Simulation summary

bare Ru(0001), reaction Co(CO)3(NO) → Co(CO)3(NO)* (between the inhibitors) at a full inhibitor layer of (dimethylamino)trimethylsilane (bound by SiMe3(NMe2) → SiC5H14N* + ½ H2; 1.9 per nm²), 1.57 nm² cell, gas at 10 Pa; transition-state theory on r2SCAN+rVV10 (remark: not checked against measurements; from a constrained structure, not a true saddle; the inhibitors move aside, over an unknown barrier; the top may be a constrained point on the way into the layer; with estimated vibrations); log10 of the net rate per site in s⁻¹ at 150 °C, ignoring competing reactions: -5.3; log10 of the net rate per site in s⁻¹ at 250 °C, ignoring competing reactions: -4.4; log10 of the net rate per site in s⁻¹ at 350 °C, ignoring competing reactions: -3.8
clean TiN (100) facet, reaction C4H7O2* → C4H7O* + O* at a full inhibitor layer of butanoic acid (bound by nPrCOOH → C4H7O2* + ½ H2; 5.6 per nm²), in-plane cell area 1.78 nm²; optB88-vdW//r2SCAN+rVV10 (remark: r2SCAN+rVV10 missed its lab check on layers' densities and losses); activation energy (E_act): 2.28 eV
bare W(110), reaction C4H7O* + H2O → C4H8O + OH* at a full inhibitor layer of butanoic acid (bound by nPrCOOH → C4H7O* + O* + ½ H2; 4.0 per nm²), 1.48 nm² cell, gas at 10 Pa; transition-state theory on rev-vdW-DF2//r2SCAN+rVV10 (remark: r2SCAN+rVV10 missed its lab check on layers' densities and losses); activation energy for reaction out of the adsorbed state from the Arrhenius equation at 250 °C: 0.31 eV; log10 of the rate constant from the adsorbed state in s⁻¹ at 250 °C: 8.9; base-10 logarithm of the reverse rate coefficient in s⁻¹ at 250 °C: 3.7; Arrhenius desorption energy E_des of the gaseous product, T = 250 °C: 1.75 eV; log10 k_des (k_des in s⁻¹) for the gaseous product at 250 °C: 2.0; log10 of the reaction probability per impingement at T = 250 °C: -6.3
a-HfO₂ slab with 6.7 surface OH per nm², reaction Hf(NMe2)4 → HfC8H24N4(H)* (in which the surface's O-H bond parts, with what it took from the surface in brackets; Hf(NMe2)4 = tetrakis(dimethylamido)hafnium) at a full inhibitor layer of benzotriazole (bound by benzotriazole + OH* → C6H4N3* + H2O; 4.2 per nm²), less one molecule per cell,, at a gas pressure of 10 Pa, in a 1.19 nm² simulation cell; transition-state theory on r2SCAN+rVV10 (remark: not checked against measurements; a higher saddle may lie on the way; an unconfirmed saddle; one patch of a glass that a learned potential made; with estimated vibrations); log10 of the forward prefactor in s⁻¹ at 250 °C, with the adsorbed state as the initial state: 9.8
Cu(100), with half a layer of Cl in fourfold hollows (c(2×2)), MoO2Cl2 adsorbed, 1.01 nm² cell, gas at 10 Pa; transition-state theory on rev-vdW-DF2//r2SCAN+rVV10 (remark: not checked against measurements); log10(equilibrium coverage) of the molecularly adsorbed species at 250 °C, as a fraction of sites and with reactions neglected: -9.9
a-SiO₂ slab with 4.1 surface OH per nm², reaction [C4H9O3P]H* + Ru(EtCp)(dmpd) → [C4H9O3P]Ru(EtCp)* + Hdmpd (Ru(EtCp)(dmpd) = (2,4-dimethylpentadienyl)(ethylcyclopentadienyl)ruthenium) at a full inhibitor layer of butylphosphonic acid (bound by BuPO3H2 + OH* → PC4H10O3* + H2O; 3.4 per nm²), at a gas pressure of 10 Pa, in a 1.45 nm² simulation cell; transition-state theory on optB88-vdW//r2SCAN+rVV10 (remark: not checked against measurements; one patch of a glass that a learned potential made; the separated products may be too high; the slab has a lower form; with estimated vibrations); log10 k_des (k_des in s⁻¹) for the gaseous product at 250 °C: 3.2
bare molybdenum(110), reaction [C4H9S]* + InCp → C5H5* + [C4H9S]In (InCp = (cyclopentadienyl)indium) at a full inhibitor layer of butanethiol (bound by BuSH → C4H9S* + ½ H2; 5.9 per nm²), in-plane cell area 1.54 nm²; r2SCAN+rVV10 (remark: an unconfirmed saddle); reacting In–S bond distance at the saddle point: 3.15 Å; shortest of the 5 reacting In–C distances at the transition state: 2.74 Å; maximum reacting In-C separation at the transition state among 5: 3.14 Å; reacting C–Mo bond distance at the saddle point: 2.73 Å
a-Al₂O₃ slab with 7.2 surface OH per nm², reaction O-H* + MoO2(acac)2 → O-MoO2(acac)* + Hacac (MoO2(acac)2 = bis(acetylacetonato)dioxomolybdenum) at a full inhibitor layer of acetylacetone (enol) (bound by Hacac + OH* → C5H7O2* + H2O; 3.6 per nm²), less one molecule per cell,, at a gas pressure of 10 Pa, in a 1.11 nm² simulation cell; transition-state theory on HSE06-D3(BJ)//r2SCAN+rVV10 (remark: not checked against measurements; crowded by its periodic images; from a constrained structure, not a true saddle; one patch of a glass that a learned potential made; the inhibitors move aside, over an unknown barrier; the slab has a lower form; the top may be a constrained point on the way into the layer; with estimated vibrations); activation energy for reaction out of the adsorbed state from the Arrhenius equation at 250 °C: 1.15 eV; log10 of the rate constant from the adsorbed state in s⁻¹ at 250 °C: -1.1
Co(0001), with a full layer of H in fcc hollows, reaction Mo(CO)6 → Mo(CO)5* + CO*, 0.84 nm² cell, gas at 10 Pa; transition-state theory on rev-vdW-DF2//r2SCAN+rVV10 (remark: this method missed its lab check on sticking probabilities; another reaction may be faster); activation energy for reaction out of the adsorbed state from the Arrhenius equation at 250 °C: 1.31 eV; log10 of the rate constant from the adsorbed state in s⁻¹ at 250 °C: -0.6; base-10 logarithm of the reverse rate coefficient in s⁻¹ at 250 °C: 5.5; log10 of the forward rate per site in s⁻¹ at 250 °C, ignoring the reverse reaction: -10.5
OH-terminated a-WO₃ (4.1 OH/nm²) as a model for tungsten native oxide, reaction O-H* + MoCl5 → O-MoCl4* + HCl at a full inhibitor layer of 3-hexyne (bound by hexyne + H* → C6H11*; 2.7 per nm²), less one molecule per cell,, in-plane cell area 1.46 nm²; optB88-vdW//r2SCAN+rVV10 (remark: not checked against measurements; one patch of a glass that a learned potential made); ΔE_rxn (separated reactants → separated products): 0.24 eV